ωB97M-V without VV10//ωB97X-D3(BJ) gives gaseous AlMe2(NMe3) (name: dimethyl(trimethylamine)aluminium) a dipole moment of 5.00 D.
r²SCAN gives interstitial molecular O2 in amorphous gallium zinc oxide (Ga:Zn = 1:5) (at a site beside a void where it rests at charge 0 as a triplet O2 molecule, with O bonded to Zn at 2.29 Å, and O bonded to Zn at 2.44 Å) (remark: a learned potential made the glass; not checked against measurements, and a related check on crystals missed; one site in one model; includes a lasting rearrangement of the glass) an effective correlation energy U of 0.06 eV.
r²SCAN predicts that an O atom (bonded to 3 In; 3.38 Å from the defect) at an O vacancy (charge 0; the missing O was bonded to 4 In; nearest metals In at 1.6 Å, In at 1.8 Å, In at 2.4 Å, In at 2.5 Å and In at 3.7 Å) in amorphous In2O3 (remark: such values missed their lab check; a learned potential made the glass) has a quadrupole coupling C_Q of ¹⁷O of 4.94 MHz and a field-gradient asymmetry η of 0.15.
r2SCAN+rVV10 predicts that 5-atom aluminum cluster on the (111) surface of rhodium (lowest-energy structure found, unreacted with the surface) (remark: this method missed its lab check; a larger cell may hold a lower, longer shape; the program warned about an electronic state; the slab's magnetism may be an artefact) has a binding energy per atom against isolated adatoms (positive if bound) of 0.17 eV, an energy to detach one atom as an isolated adatom of 0.29 eV, an energy per atom relative to the bulk metal of -1.18 eV, a binding energy per atom against free atoms (positive if bound) of 4.92 eV and an energy to split into adsorbed clusters of 3 and 2 atoms of 0.36 eV.
HSE06 on r2SCAN geometries gives a Ga atom (bonded to 5 O; to 4 O without the defect; 2.53 Å from the defect) at an O vacancy holding one H (charge -1; as H on metal; the missing O was bonded to 3 In; nearest metals In at 2.1 Å, In at 2.1 Å, In at 2.2 Å, Ga at 3.3 Å and In at 3.3 Å) in amorphous InGaZnO_x (In/Ga/Zn molar ratio 2/1/2) (remark: such values missed their lab check; a learned potential made the glass; metals trap two of the electrons, and in HSE06 such forms are almost never as stable as charge +1) a quadrupole coupling C_Q of ⁷¹Ga of 16.1 MHz.
PBEsol ΔSCF on r2SCAN+rVV10 geometries predicts that an O atom (in C3H7O; bonded to C, and to Si of the surface; accepting an H bond from O) of reacted iPrOH (split into C3H7O (on Si) and H (on O)) on dehydrated amorphous SiO2 with strained, exposed Si sites and 1.4 free OH/nm² (at a coverage of 0.69/nm²) (remark: not checked against measurements; one small patch, and a learned potential made the glass; the surface is metastable, as it has a lower form; other products may be lower) has a core-level O 1s binding-energy shift (relative to O bonded to H and C in gaseous iPrOH) of -0.25 eV.
transition-state theory on rev-vdW-DF2//r2SCAN+rVV10 gives the reaction [C5H7O2]* + Hf(NEtMe)4 → NEtMe* + [C5H7O2]Hf(NEtMe)3* (Hf(NEtMe)4 = tetrakis(ethylmethylamido)hafnium) at a full inhibitor layer of acetylacetone (enol) (bound by Hacac → C5H7O2* + ½ H2; 2.7 per nm²) on clean copper (111) surface (in-plane cell area 1.48 nm², pressure of the gas 10 Pa) (remark: not checked against measurements; from a constrained structure, not a true saddle; with estimated vibrations) a log10 of the rate constant of the reaction from the adsorbed state in s⁻¹ (250 °C) of 3.2.
CCSD(T)//PBE0-D3(BJ) predicts that the gas-phase reaction Rh(allyl)(C2H4)2 + NH3 → Rh(NH2)(C2H4)2 + propene (remark: not checked against measurements) has a reaction enthalpy at 298 K of 110.7 kJ/mol.